Formula	Space group	Functional	Surface formation energy [J/m2]
Ag6BiF12(11-20) surface	R-3	r²SCAN	0.28
Mg2HgF6(10-12) surface	P-31m	r²SCAN	0.69